DFT results

When a nonpolar o-phase (Pbcn) ZrO₂ (101) film with 12 layers of metal ions and vacuum on both sides (orientation given in the axes of a 5.0 × 5.6 × 5.2 Å cell, both faces clean) is calculated with r²SCAN+rVV10 (remark: not checked against measurements; the Pbcn crystal isn't quite a minimum; the film left that phase as it relaxed, and what it became depends on the search), the surface excess stress per side of the slab, parallel to the 5.62 Å cell axis (negative if compressive) is 9.99 N/m, the excess stress per surface transverse to the 5.62 Å cell edge (positive values tensile) is 12.63 N/m and the excess shear stress abs(σ12) per slab surface (axis 1 along the 5.62 Å lattice vector) is 0.02 N/m.